Computed values

At the r2SCAN level, AlCrS3 in Pnma shows a vibrational contribution to the free energy at 50 K of 51 meV/atom, a vibrational contribution to the free energy at 100 K of 49 meV/atom, a vibrational contribution to the free energy at 200 K of 39 meV/atom, a vibrational contribution to the free energy at 298 K of 19 meV/atom, a vibrational contribution to the free energy at 600 K of -80 meV/atom and a vibrational contribution to the free energy at 1000 K of -269 meV/atom. According to r2SCAN, tetragonal YC2 in I4/mmm has a vibrational contribution to the free energy at 50 K of 81 meV/atom, a vibrational contribution to the free energy at 100 K of 79 meV/atom, a vibrational contribution to the free energy at 200 K of 70 meV/atom, a vibrational contribution to the free energy at 298 K of 53 meV/atom, a vibrational contribution to the free energy at 600 K of -34 meV/atom and a vibrational contribution to the free energy at 1000 K of -202 meV/atom. According to r2SCAN, RhTaO4 in I41md has a vibrational contribution to the free energy at 50 K of 73 meV/atom, a vibrational contribution to the free energy at 100 K of 71 meV/atom, a vibrational contribution to the free energy at 200 K of 64 meV/atom, a vibrational contribution to the free energy at 298 K of 49 meV/atom, a vibrational contribution to the free energy at 600 K of -31 meV/atom and a vibrational contribution to the free energy at 1000 K of -192 meV/atom. At the r2SCAN level, hexagonal Li3P in P63/mmc shows a vibrational contribution to the free energy at 50 K of 57 meV/atom, a vibrational contribution to the free energy at 100 K of 55 meV/atom, a vibrational contribution to the free energy at 200 K of 47 meV/atom, a vibrational contribution to the free energy at 298 K of 30 meV/atom, a vibrational contribution to the free energy at 600 K of -59 meV/atom and a vibrational contribution to the free energy at 1000 K of -235 meV/atom. At the r2SCAN level, Cs2NaGaF6 in R-3m shows a vibrational contribution to the free energy at 50 K of 40 meV/atom, a vibrational contribution to the free energy at 100 K of 37 meV/atom, a vibrational contribution to the free energy at 200 K of 19 meV/atom, a vibrational contribution to the free energy at 298 K of -8 meV/atom, a vibrational contribution to the free energy at 600 K of -132 meV/atom and a vibrational contribution to the free energy at 1000 K of -355 meV/atom. According to r2SCAN, cubic AgGaCr4Se8 in F-43m, No. 216 has a vibrational contribution to the free energy at 50 K of 32 meV/atom, a vibrational contribution to the free energy at 100 K of 28 meV/atom, a vibrational contribution to the free energy at 200 K of 10 meV/atom, a vibrational contribution to the free energy at 298 K of -19 meV/atom, a vibrational contribution to the free energy at 600 K of -151 meV/atom and a vibrational contribution to the free energy at 1000 K of -386 meV/atom. According to r2SCAN, rhombohedral BiGaO3 in R3c, No. 161 has a vibrational contribution to the free energy at 50 K of 57 meV/atom, a vibrational contribution to the free energy at 100 K of 54 meV/atom, a vibrational contribution to the free energy at 200 K of 42 meV/atom, a vibrational contribution to the free energy at 298 K of 22 meV/atom, a vibrational contribution to the free energy at 600 K of -77 meV/atom and a vibrational contribution to the free energy at 1000 K of -265 meV/atom. At the r2SCAN+rVV10 level, BiAlSe in P21/m shows a vibrational contribution to the free energy at 50 K of 29 meV/atom, a vibrational contribution to the free energy at 100 K of 22 meV/atom, a vibrational contribution to the free energy at 200 K of -3 meV/atom, a vibrational contribution to the free energy at 298 K of -39 meV/atom, a vibrational contribution to the free energy at 600 K of -191 meV/atom and a vibrational contribution to the free energy at 1000 K of -452 meV/atom. According to r2SCAN+rVV10, rhombohedral CdGaSbSe in R3m, No. 160 has a vibrational contribution to the free energy at 50 K of 24 meV/atom, a vibrational contribution to the free energy at 100 K of 18 meV/atom, a vibrational contribution to the free energy at 200 K of -8 meV/atom, a vibrational contribution to the free energy at 298 K of -44 meV/atom, a vibrational contribution to the free energy at 600 K of -200 meV/atom and a vibrational contribution to the free energy at 1000 K of -466 meV/atom. According to r2SCAN+rVV10, monoclinic tin sesquisulfide (Sn2S3) in P2_1/m, No. 11 has a vibrational contribution to the free energy at 50 K of 32 meV/atom, a vibrational contribution to the free energy at 100 K of 27 meV/atom, a vibrational contribution to the free energy at 200 K of 7 meV/atom, a vibrational contribution to the free energy at 298 K of -23 meV/atom, a vibrational contribution to the free energy at 600 K of -160 meV/atom and a vibrational contribution to the free energy at 1000 K of -400 meV/atom. According to r2SCAN+U, trigonal TiSnNbO6 in P-31c, No. 163 has a vibrational contribution to the free energy at 50 K of 66 meV/atom, a vibrational contribution to the free energy at 100 K of 65 meV/atom, a vibrational contribution to the free energy at 200 K of 57 meV/atom, a vibrational contribution to the free energy at 298 K of 42 meV/atom, a vibrational contribution to the free energy at 600 K of -40 meV/atom and a vibrational contribution to the free energy at 1000 K of -204 meV/atom. According to r2SCAN, monoclinic HfGe2O6 in C2/c, No. 15 has a vibrational contribution to the free energy at 50 K of 75 meV/atom, a vibrational contribution to the free energy at 100 K of 73 meV/atom, a vibrational contribution to the free energy at 200 K of 63 meV/atom, a vibrational contribution to the free energy at 298 K of 47 meV/atom, a vibrational contribution to the free energy at 600 K of -39 meV/atom and a vibrational contribution to the free energy at 1000 K of -206 meV/atom. At the r2SCAN+U level, rhombohedral Mn3WO6 in R3, No. 146 shows a vibrational contribution to the free energy at 50 K of 61 meV/atom, a vibrational contribution to the free energy at 100 K of 59 meV/atom, a vibrational contribution to the free energy at 200 K of 49 meV/atom, a vibrational contribution to the free energy at 298 K of 31 meV/atom, a vibrational contribution to the free energy at 600 K of -62 meV/atom and a vibrational contribution to the free energy at 1000 K of -240 meV/atom. According to r2SCAN, Ruddlesden-Popper bilayer calcium ruthenate has a vibrational contribution to the free energy at 50 K of 60 meV/atom, a vibrational contribution to the free energy at 100 K of 58 meV/atom, a vibrational contribution to the free energy at 200 K of 50 meV/atom, a vibrational contribution to the free energy at 298 K of 33 meV/atom, a vibrational contribution to the free energy at 600 K of -55 meV/atom and a vibrational contribution to the free energy at 1000 K of -229 meV/atom. According to r2SCAN, BaCa4Co2N4 in P4/ncc has a vibrational contribution to the free energy at 50 K of 50 meV/atom, a vibrational contribution to the free energy at 100 K of 47 meV/atom, a vibrational contribution to the free energy at 200 K of 34 meV/atom, a vibrational contribution to the free energy at 298 K of 12 meV/atom, a vibrational contribution to the free energy at 600 K of -95 meV/atom and a vibrational contribution to the free energy at 1000 K of -294 meV/atom. According to r2SCAN, ZnTi(BO3)2 in P21/c has a vibrational contribution to the free energy at 50 K of 98 meV/atom, a vibrational contribution to the free energy at 100 K of 97 meV/atom, a vibrational contribution to the free energy at 200 K of 91 meV/atom, a vibrational contribution to the free energy at 298 K of 80 meV/atom, a vibrational contribution to the free energy at 600 K of 13 meV/atom and a vibrational contribution to the free energy at 1000 K of -125 meV/atom. At the r2SCAN level, rhombohedral barium orthotellurate (Ba3TeO6) in R-3, No. 148 shows a vibrational contribution to the free energy at 50 K of 52 meV/atom, a vibrational contribution to the free energy at 100 K of 49 meV/atom, a vibrational contribution to the free energy at 200 K of 35 meV/atom, a vibrational contribution to the free energy at 298 K of 12 meV/atom, a vibrational contribution to the free energy at 600 K of -96 meV/atom and a vibrational contribution to the free energy at 1000 K of -297 meV/atom. According to r2SCAN, Sr3V2O3S4 in P63 has a vibrational contribution to the free energy at 50 K of 47 meV/atom, a vibrational contribution to the free energy at 100 K of 44 meV/atom, a vibrational contribution to the free energy at 200 K of 28 meV/atom, a vibrational contribution to the free energy at 298 K of 3 meV/atom, a vibrational contribution to the free energy at 600 K of -113 meV/atom and a vibrational contribution to the free energy at 1000 K of -325 meV/atom. At the r2SCAN level, triclinic magnesium pyroborate shows a vibrational contribution to the free energy at 50 K of 106 meV/atom, a vibrational contribution to the free energy at 100 K of 105 meV/atom, a vibrational contribution to the free energy at 200 K of 101 meV/atom, a vibrational contribution to the free energy at 298 K of 91 meV/atom, a vibrational contribution to the free energy at 600 K of 31 meV/atom and a vibrational contribution to the free energy at 1000 K of -98 meV/atom. According to r2SCAN, rhombohedral Zn3GaRhO6 in R3m, No. 160 has a vibrational contribution to the free energy at 50 K of 67 meV/atom, a vibrational contribution to the free energy at 100 K of 65 meV/atom, a vibrational contribution to the free energy at 200 K of 56 meV/atom, a vibrational contribution to the free energy at 298 K of 41 meV/atom, a vibrational contribution to the free energy at 600 K of -44 meV/atom and a vibrational contribution to the free energy at 1000 K of -212 meV/atom. According to r2SCAN, Ho-211 (BaHo2CuO5) has a vibrational contribution to the free energy at 50 K of 52 meV/atom, a vibrational contribution to the free energy at 100 K of 50 meV/atom, a vibrational contribution to the free energy at 200 K of 38 meV/atom, a vibrational contribution to the free energy at 298 K of 17 meV/atom, a vibrational contribution to the free energy at 600 K of -86 meV/atom and a vibrational contribution to the free energy at 1000 K of -279 meV/atom. At the r2SCAN+rVV10 level, orthorhombic cesium triiodide (CsI3) in Pnma, No. 62 shows a vibrational contribution to the free energy at 50 K of 8 meV/atom, a vibrational contribution to the free energy at 100 K of -5 meV/atom, a vibrational contribution to the free energy at 200 K of -47 meV/atom, a vibrational contribution to the free energy at 298 K of -102 meV/atom, a vibrational contribution to the free energy at 600 K of -314 meV/atom and a vibrational contribution to the free energy at 1000 K of -656 meV/atom. At the r2SCAN level, LaZn2 in Imma shows a vibrational contribution to the free energy at 50 K of 19 meV/atom, a vibrational contribution to the free energy at 100 K of 13 meV/atom, a vibrational contribution to the free energy at 200 K of -15 meV/atom, a vibrational contribution to the free energy at 298 K of -54 meV/atom, a vibrational contribution to the free energy at 600 K of -219 meV/atom and a vibrational contribution to the free energy at 1000 K of -497 meV/atom. According to r2SCAN, monoclinic magnesium metavanadate (MgV2O6) in C2/m, No. 12 has a vibrational contribution to the free energy at 50 K of 77 meV/atom, a vibrational contribution to the free energy at 100 K of 76 meV/atom, a vibrational contribution to the free energy at 200 K of 67 meV/atom, a vibrational contribution to the free energy at 298 K of 52 meV/atom, a vibrational contribution to the free energy at 600 K of -28 meV/atom and a vibrational contribution to the free energy at 1000 K of -189 meV/atom. At the r2SCAN level, orthorhombic dicalcium plumbide (Ca2Pb) in Pnma, No. 62 shows a vibrational contribution to the free energy at 50 K of 21 meV/atom, a vibrational contribution to the free energy at 100 K of 14 meV/atom, a vibrational contribution to the free energy at 200 K of -13 meV/atom, a vibrational contribution to the free energy at 298 K of -52 meV/atom, a vibrational contribution to the free energy at 600 K of -216 meV/atom and a vibrational contribution to the free energy at 1000 K of -492 meV/atom. At the r2SCAN level, orthorhombic SrAl4S7 in Pmn2_1, No. 31 shows a vibrational contribution to the free energy at 50 K of 49 meV/atom, a vibrational contribution to the free energy at 100 K of 46 meV/atom, a vibrational contribution to the free energy at 200 K of 31 meV/atom, a vibrational contribution to the free energy at 298 K of 8 meV/atom, a vibrational contribution to the free energy at 600 K of -102 meV/atom and a vibrational contribution to the free energy at 1000 K of -305 meV/atom. At the r2SCAN level, LiZrSe2 in P-3m1 shows a vibrational contribution to the free energy at 50 K of 31 meV/atom, a vibrational contribution to the free energy at 100 K of 27 meV/atom, a vibrational contribution to the free energy at 200 K of 8 meV/atom, a vibrational contribution to the free energy at 298 K of -22 meV/atom, a vibrational contribution to the free energy at 600 K of -157 meV/atom and a vibrational contribution to the free energy at 1000 K of -395 meV/atom. At the r2SCAN+U level, tetragonal chromium tantalate (CrTaO4) in I4_1md, No. 109 shows a vibrational contribution to the free energy at 50 K of 74 meV/atom, a vibrational contribution to the free energy at 100 K of 73 meV/atom, a vibrational contribution to the free energy at 200 K of 66 meV/atom, a vibrational contribution to the free energy at 298 K of 52 meV/atom, a vibrational contribution to the free energy at 600 K of -25 meV/atom and a vibrational contribution to the free energy at 1000 K of -181 meV/atom. At the r2SCAN level, orthorhombic CuRhSiS4 in Imma, No. 74 shows a vibrational contribution to the free energy at 50 K of 51 meV/atom, a vibrational contribution to the free energy at 100 K of 49 meV/atom, a vibrational contribution to the free energy at 200 K of 39 meV/atom, a vibrational contribution to the free energy at 298 K of 20 meV/atom, a vibrational contribution to the free energy at 600 K of -77 meV/atom and a vibrational contribution to the free energy at 1000 K of -264 meV/atom. According to r2SCAN, eta-MgZn2 in P63/mmc has a vibrational contribution to the free energy at 50 K of 29 meV/atom, a vibrational contribution to the free energy at 100 K of 25 meV/atom, a vibrational contribution to the free energy at 200 K of 5 meV/atom, a vibrational contribution to the free energy at 298 K of -25 meV/atom, a vibrational contribution to the free energy at 600 K of -162 meV/atom and a vibrational contribution to the free energy at 1000 K of -403 meV/atom. At the r2SCAN+U level, rutile VO2 in P42/mnm shows a vibrational contribution to the free energy at 50 K of 71 meV/atom, a vibrational contribution to the free energy at 100 K of 70 meV/atom, a vibrational contribution to the free energy at 200 K of 64 meV/atom, a vibrational contribution to the free energy at 298 K of 50 meV/atom, a vibrational contribution to the free energy at 600 K of -26 meV/atom and a vibrational contribution to the free energy at 1000 K of -182 meV/atom. At the r2SCAN level, trigonal La3Ga3Al2SnO14 in P321, No. 150 shows a vibrational contribution to the free energy at 50 K of 69 meV/atom, a vibrational contribution to the free energy at 100 K of 67 meV/atom, a vibrational contribution to the free energy at 200 K of 57 meV/atom, a vibrational contribution to the free energy at 298 K of 39 meV/atom, a vibrational contribution to the free energy at 600 K of -49 meV/atom and a vibrational contribution to the free energy at 1000 K of -221 meV/atom.